MgCa2Te2S (Immm) by r²SCAN+D3(BJ)-ATM (remark: doubtful: it includes the strain energy of another functional's geometry) -> energy of mixing from Ca2MgS3 and Ca2MgTe3 in the Immm structure 45.40 meV/atom